Compound & System & Method & Remark & Result \\
\hline
monoclinic HfO$_{2}$ & substitutional Rh impurity at the Hf site, in its lowest form at each charge & DD-r2SCAN & the spin is unsure; the supercell may bias an open shell's anisotropy; not checked against measurements & lowest principal value of the elastic dipole (positive if it expands the crystal) (charge +1, Fermi level at the valence band top) -13.7 eV; middle principal value of the elastic dipole (positive if it expands the crystal) (charge +1, Fermi level at the valence band top) -3.1 eV; highest principal value of the elastic dipole (positive if it expands the crystal) (charge +1, Fermi level at the valence band top) 5.8 eV \\
a-InGaZnO$_{4}$ model prepared by cooling at 270 K/ps & In atom (neighbours O at 2.05, 2.09, 2.11, 2.13 and 2.16 Å; nearest metal Zn at 3.07 Å; 2.3 Å from the defect) at an O vacancy (charge +2; the missing O was bonded to 3 In and 1 Ga; nearest metals In at 2.2 Å, In at 2.3 Å, Ga at 2.3 Å, In at 2.7 Å and In at 3.4 Å) & HSE06 on r2SCAN geometries & such values missed their lab check, which had only other elements; a learned potential made the glass; the structure isn't a minimum in HSE06 & quadrupole coupling C_Q of ¹¹⁵In 303 MHz; field-gradient asymmetry η 0.28 \\
formation of 2 H* from surface-bound H$_{2}$ on the (110) facet of Mo with CO already adsorbed at an areal density of 7.1 nm⁻² & 1.12 nm² cell & r2SCAN+rVV10//rev-vdW-DF2 & the same calculation in rev-vdW-DF2 missed its lab check on clean surfaces' barriers & activation barrier from the adsorbed reactant 0.15 eV; reverse activation barrier from the separately adsorbed products 1.12 eV; energy of the transition state relative to the gas-phase reactant -0.18 eV; energy of the transition state less that on the clean surface, both relative to the gas 0.27 eV \\
*CH$_{2}$C(CH)C(CH$_{2}$)O → *CH$_{2}$C(C)C(CH$_{2}$)O + *H over Ru(10$\bar{1}$1) & - & r2SCAN+rVV10//rev-vdW-DF2 & not checked against measurements & reaction energy (each species adsorbed separately) -0.51 eV \\